Calculated properties

## ordered Ba₀.₅Sr₀.₂₅Ca₀.₂₅S (P2/m, #10), at 300 K
r²SCAN+rVV10 results
single-grain lattice thermal conductivity κl (a axis, 100 nm grain): 2.5 W/m-K
b-axis lattice thermal conductivity of a single 100 nm grain: 3.0 W/m-K
κL along c in a single 100 nm grain: 2.2 W/m-K

## Bi₃O₃S (R-3, #148)
HSE06+SOC results
S_undoped(300 K) with DOS scattering: -28 μV/K
S_undoped(600 K) with DOS scattering: -15 μV/K
S_undoped(900 K) with DOS scattering: -4 μV/K